According to DD-r²SCAN, P on Si's site next to Sc on Si's site in 4H-SiC [P63mc] (in its lowest form at each charge) (remark: not checked against measurements) has a relaxation volume (charge +1, Fermi level at the valence band top) of 6.4 Å³, a relaxation volume (charge +1, Fermi level at the conduction band bottom) of 6.9 Å³, a slope of the formation energy with tensile biaxial strain in the (001) plane (charge +1, Fermi level at the valence band top) of -262 meV/%, a slope of the formation energy with tensile strain under uniaxial stress along [100] (charge +1, Fermi level at the valence band top, minimum over orientations) of -127 meV/% and a slope of the formation energy with tensile strain under uniaxial stress along [100] (charge +1, Fermi level at the valence band top, maximum over orientations) of -88 meV/%.
According to r²SCAN, a Mg$_{Hf}$-Y$_{Hf}$ pair in m-HfO$_{2}$ (lowest-energy configuration for each charge state) (remark: the pair may not be bound; not checked against measurements) has a relaxation volume (charge -3, Fermi level at the valence band top) of 11.5 Å³, a relaxation volume (charge -3, Fermi level at the conduction band bottom) of 8.9 Å³, a slope of the formation energy with tensile biaxial strain in the (001) plane (charge -3, Fermi level at the valence band top) of -218 meV/% and a slope of the formation energy with tensile strain under uniaxial stress along [100] (charge -3, Fermi level at the valence band top) of -179 meV/%.